Simulation summary

1. CePdP (P63/mmc): HISS density of states within about 0.2 eV of the Fermi level 0.154 states/eV per atom, spin polarisation near the Fermi level 45.53 %, largest spin moment on one atom 0.997 μB
2. Nb-W-Rh-Al compound NbW₂Rh₃Al₆ (Cmmm): r2SCAN density 8.894 g/cm³, mean distance to the nearest neighbour 2.599 Å, lattice constant a 4.072 Å, lattice constant b 12.14 Å, lattice constant c 7.035 Å, mean distance from Nb to its 12 nearest neighbours 2.864 Å
3. titanium indium bismuth nitride Ti₄InBiN₂ (P-6m2), O-for-N substitution (ON), 1 in 8: HSE06 substitution energy -0.9 eV
4. Zr-Ti-Zn compound Zr₃Ti₂Zn (P4/mmm), (110) slab, 8.6 Å film: LDA (remark: doubtful: it includes the strain energy of another functional's geometry) surface energy 1.7 J/m2